According to r²SCAN+rVV10, the radium zirconium sulfide RaZrS3 [Pnma] has a density of 5.38 g/cm³, an energy above competing phases of -17 meV/atom and a cohesive energy of 5.51 eV/atom. According to r²SCAN+rVV10, TlZnS2 [P-3m1] has an electron effective mass of 0.34 m_e. According to Boltzmann equation in PET-MAD, on a structure that the potential relaxed and DFT didn't, Ba2AlTaO6 [Fm-3m] (temperature: 300, grain: 20) has a mean lattice thermal conductivity at 300 K by the Boltzmann equation in a learned potential of 9.38 W/(m K), a lattice thermal conductivity in its best direction at 300 K by the Boltzmann equation in a learned potential of 9.38 W/(m K), a lattice thermal conductivity in its worst direction at 300 K by the Boltzmann equation in a learned potential of 9.38 W/(m K), a ratio of the best direction's lattice thermal conductivity to the worst's at 300 K by the Boltzmann equation in a learned potential of 1.00, a mean lattice thermal conductivity with one isotope of each element at 300 K by the Boltzmann equation in a learned potential of 9.43 W/(m K) and a mean width of the phonons, as a share of their frequency, at 300 K by the Boltzmann equation in a learned potential of 1.7 %. At the PBEsol level, intermetallic Ca4PdCd3 [Im-3m] shows a density of 4.98 g/cm³ and a states at Fermi level of 0.68 per eV per atom. At the r2SCAN level, La2MgGeO6 [R-3] shows a static dielectric constant of 25.8. At the HSE06 level, BN [P-6m2] shows a calculated band gap of 5.13 eV. As measured, BN (phase not stated) has a band gap of 6.4 eV (300 K, indirect). According to r2SCAN, LiYW2O8 [I-4] has a magnetic moment of 0.00 μB/atom. At the HSE06 level, the rubidium lithium oxide RbLiO [Pnma] shows a calculated least direct gap of 3.91 eV. At the PBE level, the strontium lanthanum telluride SrLaTe2 [P4/nmm] shows a formation energy of -1.65 eV/atom. According to r²SCAN+D4, beta-PtI2 [P2_1/c] has a volume of 35.9 Å³/atom. At the r²SCAN, of the electrons alone, at long wavelengths level, Tl4OF2 [C2/m] shows a birefringence of 0.096 and a refractive index of 2.592. According to r2SCAN, V2CAs [P6_3/mmc] has a resistivity at 300 K of a square wire 8 nm wide in r2SCAN of 32.5 μΩ cm. According to r²SCAN+rVV10, Ca2ZnSiI [R3m] has an energy above competing phases of 1 meV/atom and a states at Fermi level of 0.27 per eV per atom. At the PBE level, intermetallic CaCd3In4 [P4/mmm] shows a formation energy of -0.14 eV/atom. According to optB86b-vdW, TiTaSe4 [P2/m] has a formation energy of -0.98 eV/atom. According to r2SCAN, intermetallic Cu2ZnGa [Pmmn] has a formation energy of -0.10 eV/atom. At the PBEsol level, intermetallic NiRhBe2 [Fm-3m] shows a magnetic moment of 0.00 μB/atom. At the Boltzmann equation in PET-OMAD, on a structure that the potential relaxed and DFT didn't level, Rb2SrHgSb2 [Pmc21] (temperature: 300) shows a mean lattice thermal conductivity at 300 K by the Boltzmann equation in a learned potential of 0.44 W/(m K), a lattice thermal conductivity in its best direction at 300 K by the Boltzmann equation in a learned potential of 0.54 W/(m K), a lattice thermal conductivity in its worst direction at 300 K by the Boltzmann equation in a learned potential of 0.32 W/(m K), a ratio of the best direction's lattice thermal conductivity to the worst's at 300 K by the Boltzmann equation in a learned potential of 1.69, a mean lattice thermal conductivity with one isotope of each element at 300 K by the Boltzmann equation in a learned potential of 0.44 W/(m K) and a mean width of the phonons, as a share of their frequency, at 300 K by the Boltzmann equation in a learned potential of 5.6 %. According to rev-vdW-DF2, AlIBr4Cl4 [P1] has a volume of 32.7 Å³/atom. According to r²SCAN+rVV10, the lithium tin antimonide Li4SnSb3 [P4/mmm] has a calculated band gap of 0.00 eV. At the r²SCAN+rVV10 level, the lithium magnesium hafnium nitride Li2Mg4Hf9N14 [C2/m] shows a density of 9.51 g/cm³, an energy above competing phases of 81 meV/atom, a cohesive energy of 6.44 eV/atom and a states at Fermi level of 0.14 per eV per atom. At the r2SCAN level, Be7SiN6 [Cm] shows an electronic permittivity of 4.40, a lowest optical vibration of 158 cm⁻¹, a highest vibration at Γ, with the longitudinal shift of 1129 cm⁻¹ and a width of negative permittivity between 770 and 1250 cm⁻¹ of 125 cm⁻¹. At the r²SCAN+rVV10, for the best-conducting or the mean polarisation level, the calcium palladium hydride Ca2PdH5 [Immm] (wavelength: 633, thickness: 10) shows an energy of the lowest plasmon for the best-conducting or the mean polarisation of 2.93 eV. At the r2SCAN level, Ag2TaSbO6 [R-3] shows a volume of 11.9 Å³/atom.